First-principles data

compound & space group & functional & bulk modulus [GPa] \\
\hline
Hf2SnO5 & P-1 & r2SCAN meta-GGA & 90 \\